When the Au_{Sn} defect in rutile SnO₂ (space group P4₂/mnm) (defect charge 0, spin quantum number 1/2, local symmetry approx. C2h) is calculated with r2SCAN on HSE06 geometries, the integrated spin density summed over all Au sites is 0.41 electrons, the integrated spin density summed over all O sites is 0.58 electrons and the integrated spin density summed over all Sn sites is 0.01 electrons. When the Au_{Ti} defect in tetragonal SrTiO₃ (charge state 0, total spin 1/2, approximate point group C1) is calculated with PBEsol on HSE06 geometries (remark: this charge is never the stable one; some of the distortion may be the host's own), the integrated spin density summed over all Au sites is 0.38 electrons, the integrated spin density summed over all O sites is 0.52 electrons, the integrated spin density summed over all Sr sites is -0.01 electrons and the integrated spin density summed over all Ti sites is 0.11 electrons. When a complex of a substitutional gold atom and a vanadium interstitial in Si (-1 charge state, S = 3/2, near-C3v symmetry) is calculated with r2SCAN on HSE06 geometries (remark: sensitive to the k-mesh), the integrated spin density summed over all Au sites is -0.05 electrons, the integrated spin density summed over all Si sites is 0.81 electrons and the integrated spin density summed over all V sites is 2.24 electrons.